| Formula | Symmetry | System | Functional | Remark | Result |
|---|---|---|---|---|---|
| NbK2Se2 | R3m, #160 | - | r²SCAN+rVV10 | - | magnetic moment per atom 0.0 μB/atom |
| HfNi15Cu14H16 | P4 | (001) surface | DFT (r2SCAN) | on the HfNi4H5 side of (001), nearest to H and Ni | ΔE‡_diss from H2(g) (r²SCAN) 0.14 eV |
| Sr2Si3O8 | P21/c, #14 | - | PBE0 | - | calculated direct band gap 6.89 eV; ρ_calc 3.35 g/cm³; energy above the convex hull of competing phases 42 meV atom⁻¹ |
| CrGa16Ni7S32 (001) surface | C2/m, #12 | - | r²SCAN+rVV10 | - | VBM depth below vacuum 3.7 eV |